Task: estimate the r²SCAN+rVV10 result for the (105) surface of Ta2Cr [I4/mmm].
Answer: surface formation energy 3.14 J m⁻²

Q: What does r²SCAN+rVV10 give for the (001) surface of In4Sb3Se [I4/mmm] (another cut)?
A: The surface formation energy is 0.69 J m⁻².